Simulation summary

SrZnSi2O6 in P1 | PBE | E_form -2.5 eV per atom
BiScSe3 in C2/m | r2SCAN+rVV10 | E_form -1.1 eV per atom
Cs2Co2O5 in R3m, No. 160 | r2SCAN+U | E_form -1.2 eV per atom
BaLaNiRuO6 in I-4 | r2SCAN | E_form -2.3 eV per atom
SVPO in C2/m, No. 12 | r2SCAN | E_form -1.8 eV per atom
Ba4Ti2O7 in C2/m | r2SCAN | E_form -3.1 eV per atom
MnNi2Zn2 in R-3m, No. 166 | r2SCAN | E_form -0.2 eV per atom
Li3Fe2InO6 in C2/m, No. 12 | r2SCAN+U | E_form -1.9 eV per atom
Cm2Zr3O9 in P1, No. 1 | r2SCAN | E_form -3.6 eV per atom
PaOsB4 in Cmmm, No. 65 | r2SCAN | E_form -0.6 eV per atom
PdPb2 in I4/mcm | r2SCAN | E_form -0.2 eV per atom
LiFeF4 in Immm, No. 71 | r2SCAN+U | E_form -2.7 eV per atom
Ag2PdCl5 in P-1 | r2SCAN | E_form -0.6 eV per atom
Cs2VCl6 in I4/mmm | r2SCAN+rVV10 | E_form -2.0 eV per atom
AgHgAsSe3 in Cc, No. 9 | r2SCAN+rVV10 | E_form -0.2 eV per atom
caesium tetrachlorogallate in Cc, No. 9 | optB86b-vdW | E_form -1.7 eV per atom